Computed values

[LC-ωPBE-D3(BJ)/SMD//B3LYP-D4 with no outer waters] complexation equilibrium [Co(H2O)6]²⁺ + C6H4NO2⁻ ⇌ [Co(C6H4NO2)(H2O)4]⁺ + 2 H2O in water, ligand, in any protonation state: picolinate (remark: the same calculation in ωB97M-V/SMD missed its lab check; the method's mean absolute error on like measurements is 8.8 log units): common logarithm of the equilibrium binding constant at 25 °C = 14.6
[HSE06 ΔSCF on r2SCAN+rVV10 geometries] bare Ge(100) in the p(2×2) buckled-dimer reconstruction, surface Ge atom (bonded to 3 Ge, and to Mo of the adsorbate; 0.5 Å below the adsorbate-free surface's top heavy atom) beside intact adsorbed MoO2Cl2, adsorbed at a surface density of 0.78 × 10¹⁴ per cm² (remark: its lab check passed, but had no case like this; a 3p hole stands in for the 3d one): EB(Ge 3d5/2) (adsorbate-free surface E_vac = 0, calibrated to one experimental line) = 33.76 eV, Ge 3d5/2 core-level shift with respect to the substrate line = -0.06 eV